First-principles data

compound; symmetry; functional; result
Pr2ZrS5; Pnma; r2SCAN; "modulus of elasticity in shear 42 GPa; tensile modulus 108 GPa"
Cs2Zn2O3; C2/m; HSE06; "calculated minimum direct band gap 2.80 eV; calculated band gap with SOC 2.80 eV; theoretical density 3.93 g/cm³; signed distance to the hull of all other phases (positive above) 109 meV per atom"